Calculated properties

YLuO₃ [No. 156]
functional: revPBE
direction-averaged hole mass m_h (harmonic mean): 0.926 mₑ

AlGa₂As₃ [No. 8]
functional: GGA-PBEsol
direction-averaged hole mass m_h (harmonic mean): 0.118 mₑ
energy relative to the Imm2 ordering: -0.301 meV atom⁻¹

Li2TaNbO6 [P4/m]
functional: LDA (VWN)
remark: doubtful
direction-averaged hole mass m_h (harmonic mean): 1.928 mₑ

orthorhombic ZnSiN2 [Pna21], +1% biaxial strain in the (001) plane
functional: PBEsol+D3
direction-averaged hole mass m_h (harmonic mean): 1.116 mₑ
strain energy per atom: 2.927 meV atom⁻¹
mean in-plane stress (negative in compression): 4.448 GPa

NbCu₃Se₂S₂ [No. 35], +1% (001) biaxial strain
functional: GLLB-SC
direction-averaged hole mass m_h (harmonic mean): 0.669 mₑ

Cu₂HOI [No. 62]
functional: PBE+D4
direction-averaged hole mass m_h (harmonic mean): 1.270 mₑ

ordered In₀.₅Ga₀.₅S, two-dimensional crystal, biaxially strained in plane by +1%
functional: GGA-PBE
remark: doubtful
direction-averaged hole mass m_h (harmonic mean): 3.049 mₑ

ScSnSbTe₄, two-dimensional crystal
functional: LDA
direction-averaged hole mass m_h (harmonic mean): 0.146 mₑ

ordered MgS₀.₅Se₀.₅ [No. 166], +2.4% (112̄0) biaxial strain
functional: mBJ
direction-averaged hole mass m_h (harmonic mean): 0.507 mₑ

ordered Ga₀.₇₅Al₀.₂₅P₀.₇₅As₀.₂₅ [No. 8], (010) biaxial strain, ε_∥ = +3%, ε_⊥ = 0
functional: GGA-PBEsol
direction-averaged hole mass m_h (harmonic mean): 0.167 mₑ
strain energy per atom: 21.25 meV atom⁻¹
mean in-plane stress (negative in compression): 5.258 GPa

TiSi₃O₈ [No. 12], in the GeSi₃O₈ lattice
functional: LDA
direction-averaged hole mass m_h (harmonic mean): 1.399 mₑ

PdNa₂C₂ [No. 164], -1% (0001) biaxial strain
functional: GGA-PBE
remark: doubtful
direction-averaged hole mass m_h (harmonic mean): 0.809 mₑ

lithium hexafluoroarsenate(V) [No. 148]
functional: r²SCAN
remark: doubtful
direction-averaged hole mass m_h (harmonic mean): 7.753 mₑ

matlockite (PbFCl) [No. 129], at a pressure of 6 GPa
functional: GGA-PBEsol
direction-averaged hole mass m_h (harmonic mean): 0.786 mₑ
melting point: 1236 K
experiment: PbFCl (PbFCl type, P4/nmm) at ambient pressure: melting point 874 K

silicon(IV) oxide [No. 33], (001) biaxial strain, ε_∥ = +3%, ε_⊥ = 0
functional: SCAN
remark: doubtful
direction-averaged hole mass m_h (harmonic mean): 1.769 mₑ

Sn3PtSe8 [C2/m]
functional: r²SCAN
direction-averaged hole mass m_h (harmonic mean): 0.323 mₑ

SnSi₂O₆ [No. 5]
functional: rev-vdW-DF2
direction-averaged hole mass m_h (harmonic mean): 2.756 mₑ

rock salt potassium bromide
functional: PBE+D3(BJ)
direction-averaged hole mass m_h (harmonic mean): 1.319 mₑ

aluminum orthoniobate [No. 115]
functional: r²SCAN
remark: doubtful
direction-averaged hole mass m_h (harmonic mean): 1.073 mₑ

ordered BaZr₀.₅Ti₀.₅O₃ [No. 123]
functional: GGA-PBEsol
remark: doubtful
direction-averaged hole mass m_h (harmonic mean): 1.171 mₑ

Mg8S7Se [P3m1], +1% uniaxial strain along [0001], other dimensions held
functional: GGA-PBE
direction-averaged hole mass m_h (harmonic mean): 0.674 mₑ

Ca₆P₃Br₂Cl [No. 157]
functional: GGA-PBEsol
remark: doubtful
direction-averaged hole mass m_h (harmonic mean): 1.184 mₑ

Ga₄InAlP₄As₂ [No. 8], -1% (100) biaxial strain
functional: GGA-PBEsol
direction-averaged hole mass m_h (harmonic mean): 0.201 mₑ
strain energy per atom: 2.390 meV atom⁻¹
mean in-plane stress (negative in compression): -1.785 GPa

Mg2SiO4 [P-3m1], +2% uniaxial strain along [0001], other dimensions held
functional: LDA
direction-averaged hole mass m_h (harmonic mean): 3.459 mₑ
strain energy per atom: 4.304 meV atom⁻¹
axial stress under uniaxial loading (tensile positive): 7.184 GPa

Hf₃CaBa₂O₉ [No. 38], -2.4% [100] uniaxial strain
functional: GGA-PBE
direction-averaged hole mass m_h (harmonic mean): 1.323 mₑ
axial stress under uniaxial loading (tensile positive): -7.313 GPa

ordered Si₀.₂₅Ge₀.₇₅C [No. 215], +2% strain along [001], no Poisson relaxation
functional: GGA-PBEsol
direction-averaged hole mass m_h (harmonic mean): 0.468 mₑ
strain energy per atom: 4.620 meV atom⁻¹
axial stress under uniaxial loading (tensile positive): 6.726 GPa

Zn₅MgO₆ [No. 146], (101̄0) biaxial strain, ε_∥ = +3%, ε_⊥ = 0
functional: GGA-PBEsol
direction-averaged hole mass m_h (harmonic mean): 0.513 mₑ
strain energy per atom: 18.77 meV atom⁻¹
mean in-plane stress (negative in compression): 8.286 GPa

Cd2SeSO8 [Amm2], -1.6% biaxial strain in the (001) plane
functional: PBE+D3(BJ)
direction-averaged hole mass m_h (harmonic mean): 1.625 mₑ
strain energy per atom: 3.152 meV atom⁻¹
mean in-plane stress (negative in compression): -2.288 GPa

ordered AlP₀.₆As₀.₄ [No. 160]
functional: GGA-PBE
direction-averaged hole mass m_h (harmonic mean): 0.301 mₑ

GaAlSc₄N₆ [No. 12], +2.4% (001) biaxial strain
functional: r²SCAN
direction-averaged hole mass m_h (harmonic mean): 0.448 mₑ
strain energy per atom: 18.99 meV atom⁻¹
mean in-plane stress (negative in compression): 11.48 GPa

Ti₃SrBa₂O₉ [No. 156]
functional: GGA-PBE
direction-averaged hole mass m_h (harmonic mean): 1.407 mₑ

ordered Cd₀.₂₅Zn₀.₇₅S₀.₅Te₀.₅ [No. 115], -0.8% (001) biaxial strain
functional: GGA-PBE
remark: doubtful
direction-averaged hole mass m_h (harmonic mean): 0.217 mₑ